Computed values

r2SCAN gives Ga3GeLa4 in Pmm2, no. 25 a magnetization of 0.074 T and a spin polarization at E_F of 43 %.

r2SCAN gives BaNiPuS4 in P-1, no. 2 an n-type DOS effective mass of 4.4 m_0, a N_c at 300 K of 2.3e+20 per cm³, a separation between the lowest conduction band and the next one of the same spin of 0.00 eV, an effective mass of a hole (m*_h) of 12 m_0, a density of states effective mass of holes of 11 m_0 and an effective valence band density of states (300 K) of 9.5e+20 per cm³.